Simulation summary

When the reaction Cl* + H* → HCl(g) (recombinative desorption; both atoms leave one Si atom) with both atoms from the first of two neighbouring top atoms that aren't dimerised (SiH-Cl and GeH-H) on Si(001)-(2×1):H surface, apart from the reacting sites (surface cell area 2.36 nm²) is calculated with RPBE//r²SCAN+rVV10 (remark: r2SCAN+rVV10 missed its lab check on barriers), the activation energy is 2.32 eV and the reverse barrier from the adsorbed products is 0.73 eV.
We ran r²SCAN+rVV10 on the reaction CF3C2H4SH → C3H4F3S* + H* (by S-H scission, opening one of the surface's Si-O bonds) on amorphous SiO$_{2}$ with 4.1 OH/nm² (1.45 nm² surface unit cell) (remark: this method missed its lab check on barriers; a lower path may exist; one patch of a glass that a learned potential made; the slab has a lower form) and found that its reaction barrier from the adsorbed state is 1.58 eV and its energy of the transition state with respect to the separated reactants is 0.76 eV.